At the r2SCAN-D4//ωB97X-D3(BJ) level, gaseous PhOMe (name: anisole) shows an adiabatic ionization energy of 7.95 eV.

At the r2SCAN-D4//ωB97X-D3(BJ) level, gaseous IrF2Cl (name: chlorodifluoroiridium) (remark: not checked against measurements; a ground state's spin is unsure) shows an adiabatic ionization energy of 10.06 eV, an adiabatic electron affinity of 2.83 eV and an anion vertical detachment energy of 3.07 eV.

According to ωB97M-V//ωB97X-D3(BJ), gaseous Ni(acac)2 (name: bis(acetylacetonato)nickel) (remark: not checked against measurements; a ground state's spin is unsure; spin-contaminated) has an adiabatic ionization energy of 7.85 eV.

According to PBE0-D3(BJ)//ωB97X-D3(BJ), gaseous CFCl2 (name: dichlorofluoromethyl radical) has an adiabatic ionization energy of 8.23 eV.

At the r2SCAN-D4//ωB97X-D3(BJ) level, gaseous MeCp (name: methylcyclopentadienyl radical) (remark: a ground state's spin is unsure) shows an adiabatic ionization energy of 7.84 eV.

At the CCSD(T)//ωB97X-D3(BJ) level, gaseous RuF(OH) (name: fluoro(hydroxo)ruthenium) (remark: not checked against measurements; a ground state's spin is unsure) shows an adiabatic ionization energy of 9.56 eV.

At the CCSD(T)//ωB97X-D3(BJ) level, gaseous SiClBr2 (name: dibromochlorosilyl radical) shows an adiabatic ionization energy of 7.65 eV.

According to ωB97M-V//ωB97X-D3(BJ), gaseous V(O)H3 (name: trihydridooxovanadium) (remark: not checked against measurements; unsure, as CCSD(T) disagrees; spin-contaminated; lacks the spin-orbit correction) has an adiabatic ionization energy (the cation is rearranged) of 7.06 eV.

At the ωB97M-V//ωB97X-D3(BJ) level, gaseous CF3CF2CF2OCH2 (remark: not checked against measurements) shows an adiabatic ionization energy of 7.97 eV.

At the CCSD(T)//ωB97X-D3(BJ) level, gaseous GaHEt2 (name: diethylhydridogallium) (remark: not checked against measurements) shows an adiabatic ionization energy of 8.41 eV.

At the B2GP-PLYP-D3(BJ)//ωB97X-D3(BJ) level, gaseous Rh(iPr-amd)(CO) (name: carbonyl(N,N'-diisopropylacetamidinato)rhodium) (remark: not checked against measurements) shows an adiabatic ionization energy of 6.86 eV, a vertical electron affinity of 0.88 eV, an adiabatic electron affinity of 1.38 eV and an anion vertical detachment energy of 2.13 eV.

According to ωB97M-V//ωB97X-D3(BJ), gaseous As(SiMe3)Cl (name: chloro(trimethylsilyl)arsenic) (remark: not checked against measurements) has an adiabatic ionization energy (the cation is rearranged) of 7.72 eV.